transition-state theory on rev-vdW-DF2//r²SCAN+rVV10 run on clean molybdenum (110) surface, reaction C5H7O2* + H2O → Hacac + OH* at a full inhibitor layer of acetylacetone (enol) (bound by Hacac → C5H7O2* + ½ H2; 3.3 per nm²), lateral cell area 1.54 nm², under 10 Pa of gas (remark: r2SCAN+rVV10 missed its lab check on layers' densities and losses; a higher saddle may lie on the way; the reference surface relaxed to a lower form; with estimated vibrations) finished: log10 of the rate constant of the reverse reaction in s⁻¹ at 250 °C = 11.0, log10 of the reaction probability per impingement at T = 250 °C = -11.9
transition-state theory on optB88-vdW//r²SCAN+rVV10 run on clean tungsten (110) surface, reaction [C2H5O]* + MoCl5 → Cl* + [C2H5O]MoCl4 at a full inhibitor layer of ethanol (bound by EtOH → C2H5O* + ½ H2; 6.7 per nm²), lateral cell area 1.48 nm², under 10 Pa of gas (remark: not checked against measurements; a lower path may exist; each molecule is taken to wait as the bound ion; from a constrained structure, not a true saddle; other bonds change too; with estimated vibrations) finished: log10 of the rate constant of the reverse reaction in s⁻¹ at 400 °C = 0.3